{"formula": "GaN", "sg": "P6_3mc", "case": "wurtzite structure, under a constant hydrostatic tension of 2 GPa, in tension along [2-1-10], other stresses relaxed, stress and strain counted from the hydrostatic state", "xc": "DFT (r2SCAN)", "transverse strain perpendicular to the loading direction and to [0001] at 30% tensile strain [%]": -13.0}
{"formula": "AsGa", "sg": "F-43m", "case": "ordered alloy with S substituting for 1 of 8 As atoms, neutral Ga8As7S cell of symmetry F-43m, in tension along [111], other stresses relaxed", "xc": "DFT (r2SCAN)", "transverse strain along [1-10] at 11.9% tensile strain [%]": -1.9, "transverse strain along [1-10] at 12.5% tensile strain [%]": -1.9, "transverse strain along [1-10] at 15% tensile strain [%]": -2.1}
{"formula": "AlNi", "sg": "Pm-3m", "case": "under a constant hydrostatic pressure of 4 GPa, in tension along [100], other stresses relaxed, stress and strain counted from the hydrostatic state", "xc": "DFT (r2SCAN)", "transverse strain perpendicular to the loading direction and to [010] at 30% tensile strain [%]": -9.7, "transverse strain perpendicular to the loading direction and to [010] at 32.5% tensile strain [%]": -10.0, "transverse strain perpendicular to the loading direction and to [010] at 35% tensile strain [%]": -10.3, "transverse strain perpendicular to the loading direction and to [010] at 37.5% tensile strain [%]": -10.6}
{"formula": "AlN", "sg": "P6_3mc", "case": "ordered alloy with Y substituting for 1 of 2 Al atoms, wurtzite structure, neutral AlYN2 cell of symmetry P3m1, Y fills whole (0001) planes, in tension along [0001], other stresses relaxed", "xc": "DFT (r2SCAN)", "transverse strain along [2-1-10] at 15% tensile strain [%]": -3.6, "transverse strain along [2-1-10] at 17.5% tensile strain [%]": -3.8, "transverse strain along [2-1-10] at 20% tensile strain [%]": -3.8, "transverse strain along [2-1-10] at 22.5% tensile strain [%]": -3.6}
{"formula": "LiNbO3", "sg": "R3c", "case": "LiNbO3-type structure, in compression along [10-10], other stresses relaxed", "xc": "DFT (r2SCAN)", "transverse strain ε⊥ orthogonal to [-12-10] and the load under an applied compressive strain of 0.8% [%]": 0.2, "transverse strain ε⊥ orthogonal to [-12-10] and the load under an applied compressive strain of 2% [%]": 0.5, "transverse strain ε⊥ orthogonal to [-12-10] and the load under an applied compressive strain of 4% [%]": 1.0, "transverse strain ε⊥ orthogonal to [-12-10] and the load under an applied compressive strain of 6% [%]": 1.6, "transverse strain ε⊥ orthogonal to [-12-10] and the load under an applied compressive strain of 8% [%]": 2.3, "transverse strain ε⊥ orthogonal to [-12-10] and the load under an applied compressive strain of 10% [%]": 3.0}
{"formula": "Rh", "sg": "Fm-3m", "case": "in tension along [100], other stresses relaxed", "xc": "DFT (r2SCAN)", "remark": "run without spin, though a magnetic state lies lower at the highest stress", "transverse strain along [010] at 1% tensile strain [%]": -0.3, "transverse strain along [010] at 2.5% tensile strain [%]": -0.7, "transverse strain along [010] at 5% tensile strain [%]": -1.3, "transverse strain along [010] at 7.5% tensile strain [%]": -1.9, "transverse strain along [010] at 10% tensile strain [%]": -2.5}
{"formula": "N4Si3", "sg": "P6_3/m", "case": "β-Si3N4-type structure, in compression along [2-1-10], other stresses relaxed", "xc": "DFT (r2SCAN)", "remark": "the structure may change to another form before the highest stress", "transverse strain ε⊥ orthogonal to [0001] and the load under an applied compressive strain of 25.5% [%]": 5.9}
{"formula": "Al", "sg": "Fm-3m", "case": "under a constant hydrostatic pressure of 4 GPa, in tension along [100], other stresses relaxed, stress and strain counted from the hydrostatic state", "xc": "DFT (r2SCAN)", "transverse strain perpendicular to the loading direction and to [010] at 15% tensile strain [%]": -3.1, "transverse strain perpendicular to the loading direction and to [010] at 17.5% tensile strain [%]": -3.5}
{"formula": "Ti", "sg": "P6_3/mmc", "case": "in tension along [0001], other stresses relaxed", "xc": "DFT (r2SCAN)", "remark": "in r2SCAN the structure is unstable, or nearly so, even before it's strained", "transverse strain along [2-1-10] at 1% tensile strain [%]": -0.3, "transverse strain along [2-1-10] at 2.5% tensile strain [%]": -0.7, "transverse strain along [2-1-10] at 5% tensile strain [%]": -1.2, "transverse strain along [2-1-10] at 7.5% tensile strain [%]": -1.8, "transverse strain along [2-1-10] at 10% tensile strain [%]": -2.5, "transverse strain along [2-1-10] at 12.5% tensile strain [%]": -3.1}
{"formula": "InP", "sg": "F-43m", "case": "under a constant hydrostatic tension of 2 GPa, in tension along [100], other stresses relaxed, stress and strain counted from the hydrostatic state", "xc": "DFT (r2SCAN)", "transverse strain perpendicular to the loading direction and to [010] at 1% tensile strain [%]": -0.3, "transverse strain perpendicular to the loading direction and to [010] at 2.5% tensile strain [%]": -0.8, "transverse strain perpendicular to the loading direction and to [010] at 5% tensile strain [%]": -1.5, "transverse strain perpendicular to the loading direction and to [010] at 7.5% tensile strain [%]": -2.2, "transverse strain perpendicular to the loading direction and to [010] at 10% tensile strain [%]": -2.8, "transverse strain perpendicular to the loading direction and to [010] at 12.5% tensile strain [%]": -3.3}
{"formula": "ZrN", "sg": "Fm-3m", "case": "in tension along [100], other stresses relaxed", "xc": "DFT (r2SCAN)", "remark": "past the first instability in r2SCAN", "transverse strain perpendicular to the loading direction and to [010] at 10% tensile strain [%]": -1.4, "transverse strain perpendicular to the loading direction and to [010] at 12.5% tensile strain [%]": -1.8, "transverse strain perpendicular to the loading direction and to [010] at 15% tensile strain [%]": -2.1}
{"formula": "Ga2O3", "sg": "C2/m", "case": "β-gallia-type structure, axes b < c < a, β = 104°, in compression along [100], other stresses relaxed", "xc": "DFT (r2SCAN)", "transverse strain ε_[010] under an applied compressive strain of 10% [%]": 1.0, "transverse strain ε_[010] under an applied compressive strain of 12% [%]": 0.2}